Compound & Symmetry & Functional & Result \\
\hline
CuAu3S2 & R-3m & DD-r2SCANH with spin-orbit coupling & smallest vertical gap relative to the band gap E$_{g}$, both from DD-r2SCANH 0.00 eV \\
CsB$_{2}$F$_{7}$ & Fmm2, #42 & DFT (PBE) & net magnetization 0.00 μ_B/atom \\
PdGeTeO$_{6}$ & C2, #5 & HSE06 hybrid DFT & calculated VBM–CBM gap 1.90 eV \\
Rb$_{2}$VRh$_{3}$As$_{4}$ (rubidium vanadium rhodium arsenide) & Cmme, #67 & r2SCAN+rVV10 & density 6.09 g cm⁻³; energy relative to the most stable decomposition products 27 meV atom⁻¹; cohesive energy 4.28 eV/atom; electronic DOS g(E$_{F}$) 0.29 per eV per atom \\
BaC2O4·H2O & C2/m & r2SCAN+rVV10 & ΔH$_{f}$ -1.74 eV/atom \\
RbBiCd2Se4 & P-3m1 & r2SCAN meta-GGA & calculated VBM–CBM gap 1.26 eV \\
CaAuSb (calcium gold antimonide) & P6$_{3}$mc, #186 & r2SCAN meta-GGA & calculated VBM–CBM gap 0.00 eV \\
Tl4TeO5 & P21 & r2SCAN+rVV10 & calculated min. direct gap 1.93 eV \\
TaV2H2 & P-6m2 & r2SCAN meta-GGA & net magnetization 0.00 μ_B/atom \\
Cs$_{2}$CaSi$_{4}$ (cesium calcium silicide) & Cmcm, #63 & r2SCAN meta-GGA & net magnetization 0.00 μ_B/atom \\
Tl$_{3}$AsTe$_{3}$ & R3m, #160 & r2SCAN meta-GGA & ΔH$_{f}$ -0.24 eV/atom \\
EuLuN$_{2}$ (europium lutetium nitride) & P4/mmm, #123 & r2SCAN meta-GGA & ΔH$_{f}$ -1.51 eV/atom \\